According to r2SCAN, the (10-11) GaPtSc₄Zn₂ surface (#166) (Sc-terminated, with Zn, Sc and Pt beneath and, on the other side, Ga-terminated, with Sc beneath) has a mean surface excess energy per unit area of 1.57 J/m2 and a mean tensile surface stress averaged over in-plane directions of 1.1 N/m. According to r2SCAN, the (10-10) CoNi₇ surface (#187) (terminated by 2 Ni, with CoNi beneath) has a workfunction of 4.79 eV. According to DD-RSH-CAM, Zr replacing Y in InMgS₄Y (#74) (remark: further charges may be stable) has a transition level ε(+1/0) measured from the VBM of 2.20 eV and a transition level ε(+1/0) measured down from the CBM of 0.02 eV. According to r2SCAN with HSE06 band edges, a Ga interstitial in CaGa₂S₄ (#70) has an emission FWHM at room temperature for hole capture in charge state -1 of 0.41 eV. At the r2SCAN level, the (010) Al₆Ba₂O₁₁ surface (#58) (Ba-terminated, with 2 O beneath, from the bulk band edges) shows an electron affinity of -1.04 eV. At the r2SCAN level, the (100) surface of Bi6MgNb3O18 (P1) (ending in O over Bi, O and NbO2, from the bulk band edges) shows an ionisation energy of 6.48 eV. At the PBE0 level, an Al–Mg defect pair (Al_{Si}–Mg_{Si}) in α-quartz O₂Si (#154) (remark: the host may rearrange around Al_Si–Mg_Si(0)) shows a transition level ε(0/-1) measured from the VBM of 2.76 eV. According to r2SCAN, Ar diffusing interstitially in O₂Zr (#14) (monoclinic, q = 0) has a migration energy for two-dimensional diffusion in the (1 0 0) plane of 2.34 eV and an upper bound for the barrier height of long-range 3-D migration of 2.53 eV. According to r2SCAN, the (100) O₈P₂SrTi surface (#15) (terminated by a half-occupied layer of Sr, with O beneath) has an outward relaxation of surface Sr atoms relative to the slab center of -0.34 Å. According to HSE06, a randomly mixed alloy of GaP₀.₉₆₇N₀.₀₃₃ (#186) has a theoretical energy band gap of 2.09 eV. At the r2SCAN+rVV10 with HSE06 band edges level, Sn replacing Sb in GeSb₂Te₄ (#160) (Wyckoff position 3a at (0, 0, 0.57), chemical potentials most favourable to the defect) shows a formation energy with the Fermi level at midgap of -0.29 eV. According to r2SCAN with HSE06 band edges, K on Ba's site in BaSiO3 (P212121) (remark: further charges may be stable) has a luminescence band width at room temperature for capture of an electron by the defect with charge 0 of 0.76 eV.